With the study of doping limits (r2SCAN, against HSE06's band edges), we obtain for PbHfO$_3$ [Ima2, orthorhombic] a Fermi-level limit for hole doping, measured upward from the top of the valence band of 0.51 eV and an n-type doping limit (E$_{CBM}$ − E$_F$) of 1.21 eV.